DFT results

LDA predicts that ordered In2.5Ga0.5AsN2 (Cm, #8) (remark: doubtful: it includes the strain energy of another functional's geometry) has an enthalpy of mixing ΔH_mix from the Cm end members In5GaAs6 and In5GaN6 of 118.8 meV/atom.